First-principles data

Compound  Space group  Case  Theory  Remark  Result  lab value
Ta₂MoWCo₈  P-4m2  -  HSE06 hybrid DFT  doubtful: it includes the strain energy of another functional's geometry  formation energy 0.50 eV/atom  -
Ti₂MnAu₉  P4/mmm  -  DFT (PBEsol)  -  formation energy -0.09 eV/atom  -
Ti2FeIr2PdAl2  P-4m2  -  PET-OMat-S (machine-learned potential)  without LO-TO splitting  highest zone-center phonon frequency 366 cm-1  -
Co₃Ni₄  I4/mmm  +1.6% uniaxial strain along [001]  DFT (PBEsol)  -  net magnetic moment 1.03 μB/atom  -
Ta2Nb2Ru5Co  P-1  -  DFT (PBEsol)  doubtful: it relaxed to a cell whose proportions differ from the given one's by over 8%  density of states within about 0.4 eV of the Fermi level 0.643 states/eV per atom; shear modulus (Hill average) 102.5 GPa; Young's modulus (Hill average) 272.6 GPa; highest zone-centre vibration of the computed cell 268.4 cm⁻¹; energy relative to the Cm order with 80% unlike pairs -0.049 meV/atom; Poisson's ratio (Hill average) 0.330  -
LaNi₂SiN  Cmcm  -  r2SCAN meta-GGA  -  density 7.051 g/cm³; mean distance to the nearest neighbour 2.157 Å; lattice constant a 3.639 Å; lattice constant b 11.26 Å; lattice constant c 6.863 Å; mean distance from the Ni site to its first shell of neighbours 1.965 Å  -
Ag₃TeSe₄  Cmmm  +0.5% uniaxial strain along [001]  r2SCAN meta-GGA  -  lattice constant a 7.909 Å; lattice constant b 7.969 Å; lattice constant c 5.603 Å; density 7.214 g/cm³; mean distance to the nearest neighbour 2.799 Å; shortest distance from Te to its first shell of neighbours 2.802 Å  -
HgSbTe2  Amm2  -  PET-MAD-S 1.6 (machine-learned potential)  -  lowest optical phonon at the zone centre (negative if imaginary) -34.57 cm⁻¹  -
MgCN₂  R-3m  -0.5% biaxial strain in the (11-20) plane  HSE06 hybrid DFT  -  volume 10.8 Å³/atom  -
Ga₂AlB₂N₅  R3m  -  TM  -  mean electron effective mass 0.42 m_e  -
TaSiGe  P3112  -2.4% uniaxial strain along [0001]  r2SCAN meta-GGA  -  mean transverse strain 0.480 %  -
AgCu2PbSe4  I-42m  -  r2SCAN meta-GGA  -  density of states within about 0.2 eV of the Fermi level 0.527 states/eV per atom  -
Rb₂SrCaAsP  Pm  +3% uniaxial strain along [100]  HSE06 hybrid DFT  -  volume 36.8 Å³/atom  -
Ca₂MnSbO₆  C2/m  -  r2SCAN+rVV10  not the ground state  net magnetic moment 0.40 μB/atom  -
Mn₄Fe₂PtNi₃  P4mm  -  MACE-MPA-0 (machine-learned potential)  -  lowest optical phonon at the zone centre (negative if imaginary) 73.36 cm⁻¹  -
Ti₂NbCu₁₂  I4/m  -  PBEsol+DMFT  -  largest lasting moment of a d shell in the paramagnet 0.302 μB; largest instantaneous moment of a d shell 1.792 μB; mass enhancement of the quasiparticles 1.175  -
hexagonal La₂O₃  P-3m1  +1% uniaxial strain along [11-20]  BLYP  doubtful  mean electron effective mass 1.46 m_e  -
Co₇Au₂  P-31m  -  DFT (PBEsol)  -  volume 12.0 Å³/atom  -
Mn5In  Cmmm  -  MACE-MPA-0 (machine-learned potential)  -  bulk modulus 127 GPa  -
V6MnCo  Cmmm  at 10 GPa  r2SCAN+rVV10  -  density of states within about 0.4 eV of the Fermi level 0.774 states/eV per atom  -
tetragonal CaTiO₃  I4/mcm  -  r2SCAN0  -  calculated band gap 4.89 eV  CaTiO3 (Pnma): band gap 3.5 eV (powder)
MgMoN₂  P6₃/mmc  +1.5% shear strain between [11-20] and [0001]  DD-RSH-CAM  -  calculated band gap 1.26 eV  -
HoSb2O4I  P4/mmm  -  DFT (PBEsol)  -  density 7.411 g/cm³; mean distance to the nearest neighbour 2.353 Å; lattice constant a 3.799 Å; lattice constant c 9.304 Å; mean distance from the Sb site to its 4 nearest neighbours 2.164 Å  -
Zr₆CAs  R-3  -  r2SCAN meta-GGA  -  density 6.501 g/cm³; mean distance to the nearest neighbour 2.351 Å; lattice constant a 8.596 Å; lattice constant c 7.595 Å; mean distance from the As site to its 12 nearest neighbours 3.165 Å  -